r2SCAN+rVV10 predicts that rock-salt CaO with 2 Zn for Ca in 16 formula units (one quasi-random cell, stress-free) (remark: not checked against measurements) has an energy with respect to 0.875 rock-salt CaO + 0.125 wurtzite ZnO of 80.7 meV per formula unit.